First-principles data

LaScMgSn2 [#119]
functional: DFT-r2SCAN
NN Mg–Sn separation: 2.90 Å
NN Sc–Sn separation: 2.90 Å
Sn–Sn nearest-neighbor distance: 2.90 Å
NN La–Sn separation: 3.56 Å

InGa2 [#74]
functional: DFT-r2SCAN
Bader partial charge averaged over In sites: 0.27 e
Bader partial charge averaged over Ga sites: -0.13 e

MnSO3 [#14]
functional: r2SCAN+U
d ln M/d ln V: 0.04
bulk modulus B: 36.3 GPa

BaSr2PtO6 [#14]
functional: DFT-r2SCAN
ΔE_f: -2.0 eV per atom

TiIr3Al2 [#123]
functional: DFT-r2SCAN
ΔE_f: -1.0 eV per atom

Mg2Pd9Sb [#123]
functional: DFT-r2SCAN
plasma frequency ω_p: 3.98 eV
Fermi-surface rms average of v_F: 3.39 ×10⁵ m/s
ρλ: 12.8 ×10⁻¹⁶ Ω m²
ω_p,min: 3.94 eV
maximum plasma frequency: 4.05 eV
ρλ product along the best axis: 11.1 ×10⁻¹⁶ Ω m²

W3Mo [#225]
functional: DFT-r2SCAN
average Bader volume of W: 16.2 Å³
average Bader volume of Mo: 14.7 Å³

La4InGe3 [#25]
functional: DFT-r2SCAN
In 5p orbital occupancy per atom: 2.0
occupied In 5p band center relative to the Fermi level: -1.73 eV
Ge 4s orbital occupancy per atom: 1.4
occupied Ge 4s band center relative to the Fermi level: -8.31 eV
Ge 4p orbital occupancy per atom: 2.8
occupied Ge 4p band center relative to the Fermi level: -2.25 eV